lone W ad-atom on Rh(110)
functional: transition-state theory on r2SCAN+rVV10 with PBEsol's prefactor
remark: this method missed its lab check on barriers; the adatom is metastable, as it's lower once it enters or rearranges the surface; the slab's magnetism may be an artefact
hop frequency per pathway in the second easiest direction at 25 °C: 2.9e-26 s⁻¹
hop frequency per pathway in the second easiest direction at 100 °C: 1.1e-18 s⁻¹
hop frequency per pathway in the second easiest direction at 250 °C: 4.9e-10 s⁻¹
hop frequency per pathway in the second easiest direction at 400 °C: 3e-05 s⁻¹

adsorbed Zn monomer on Ge(100)-(2×1) with one H at each end of every surface dimer
functional: transition-state theory on r2SCAN+rVV10
remark: this method missed its lab check on barriers
hop frequency per pathway in the second easiest direction at 25 °C: 1.4e+09 s⁻¹
hop frequency per pathway in the second easiest direction at 100 °C: 7.1e+09 s⁻¹
hop frequency per pathway in the second easiest direction at 250 °C: 4.5e+10 s⁻¹
hop frequency per pathway in the second easiest direction at 400 °C: 1.3e+11 s⁻¹

a single C adatom on Al(110)
functional: transition-state theory on RPBE
remark: the same calculation in r2SCAN+rVV10 missed its lab check on barriers; the prefactor is assumed, and may be tenfold off
hop frequency per pathway in the second easiest direction at 25 °C: 170 s⁻¹
hop frequency per pathway in the second easiest direction at 100 °C: 28000 s⁻¹
hop frequency per pathway in the second easiest direction at 250 °C: 1e+07 s⁻¹
hop frequency per pathway in the second easiest direction at 400 °C: 2.9e+08 s⁻¹

single Zr adatom on clean AlN(10-10)
functional: transition-state theory on HSE06//r2SCAN+rVV10 with r2SCAN+rVV10's prefactor
remark: the same calculation in r2SCAN+rVV10 missed its lab check on barriers; assumes that the spin changes freely along the path
hop frequency per pathway in the second easiest direction at 25 °C: 4.4e-35 s⁻¹
hop frequency per pathway in the second easiest direction at 100 °C: 1.6e-25 s⁻¹
hop frequency per pathway in the second easiest direction at 250 °C: 1.3e-14 s⁻¹
hop frequency per pathway in the second easiest direction at 400 °C: 1.4e-08 s⁻¹

a single Ag adatom on Ir(110)
functional: transition-state theory on r2SCAN+rVV10 with PBEsol's prefactor
remark: this method missed its lab check on barriers; the program warned about an electronic state; the slab's magnetism may be an artefact
hop frequency per pathway in the second easiest direction at 25 °C: 0.00012 s⁻¹
hop frequency per pathway in the second easiest direction at 100 °C: 0.23 s⁻¹
hop frequency per pathway in the second easiest direction at 250 °C: 1300 s⁻¹
hop frequency per pathway in the second easiest direction at 400 °C: 160000 s⁻¹

Pd/anatase TiO<sub>2</sub>(101) (single adatom, bare surface)
functional: transition-state theory on rev-vdW-DF2 with r2SCAN+rVV10's prefactor
remark: the same calculation in r2SCAN+rVV10 missed its lab check on barriers
hop frequency per pathway in the second easiest direction at 25 °C: 270000 s⁻¹
hop frequency per pathway in the second easiest direction at 100 °C: 9e+06 s⁻¹
hop frequency per pathway in the second easiest direction at 250 °C: 4.8e+08 s⁻¹
hop frequency per pathway in the second easiest direction at 400 °C: 4.3e+09 s⁻¹

single Pd adatom on clean NiSi(010) (Pnma setting with b as the shortest axis)
functional: transition-state theory on r2SCAN+rVV10
remark: this method missed its lab check on barriers; a lower route may have been missed; the thin slab distorts; the surface is metastable, as it has a lower form
hop frequency per pathway in the second easiest direction at 25 °C: 1.4e-18 s⁻¹
hop frequency per pathway in the second easiest direction at 100 °C: 1.9e-12 s⁻¹
hop frequency per pathway in the second easiest direction at 250 °C: 1.9e-05 s⁻¹
hop frequency per pathway in the second easiest direction at 400 °C: 0.14 s⁻¹

single Zr adatom on clean RuAl(110)
functional: transition-state theory on r2SCAN+rVV10 with rev-vdW-DF2's prefactor
remark: this method missed its lab check on barriers; the program warned about an electronic state; the slab's magnetism may be an artefact
hop frequency per pathway in the second easiest direction at 25 °C: 5.7e-08 s⁻¹
hop frequency per pathway in the second easiest direction at 100 °C: 0.00055 s⁻¹
hop frequency per pathway in the second easiest direction at 250 °C: 19 s⁻¹
hop frequency per pathway in the second easiest direction at 400 °C: 6100 s⁻¹